Computed values

## LuCu3Fe4O12 (space group Im-3)
r²SCAN+U results
splitting between the top valence band and the next same-spin band: 0.00 eV